| Crystal | Symmetry | Case | Theory | Remark | Result | observed |
|---|---|---|---|---|---|---|
| CrFeZnIn | P4mm | on the lattice of CrFeZnAl | PBE+rVV10L | - | density of states at the Fermi level 0.815 states/eV per atom; mean Fermi velocity 2.006 10⁵ m/s; spin polarisation near the Fermi level -52.72 %; largest spin moment on one atom 2.558 μB | - |
| Cu5 Ni1 Sn2 | Amm2, No. 38 | - | DFT-LDA | - | density of states at the Fermi level 0.384 states/eV per atom | - |
| Al1 In1 P3 Y1 | I4mm, No. 107 | - | GGA-PBE | - | density of states at the Fermi level 0.395 states/eV per atom | - |
| Hf1 Nb1 Ni2 | P4/mmm, No. 123 | P = 6 GPa | GGA-PBE | - | density of states at the Fermi level 1.024 states/eV per atom | - |
| Ge1 Si1 | P6_3/mmc, No. 194 | - | GGA-PBE | doubtful | density of states at the Fermi level 0.352 states/eV per atom | - |
| L12 Pt3In | - | -0.8% (111) biaxial strain | revPBE | - | density of states at the Fermi level 0.785 states/eV per atom; mean Fermi velocity 3.933 10⁵ m/s | - |
| Ti1 V1 | Cmmm, No. 65 | - | GGA-PBEsol | - | density of states at the Fermi level 2.072 states/eV per atom; mean Fermi velocity 2.975 10⁵ m/s | - |
| corundum V2O3 | R-3c | at 15 GPa | rSCAN | - | density of states at the Fermi level 0.195 states/eV per atom; spin polarisation near the Fermi level 18.85 %; largest spin moment on one atom 1.108 μB | V2O3 (R-3c) at ambient pressure: ordered moment = 1.2 μB (for V) |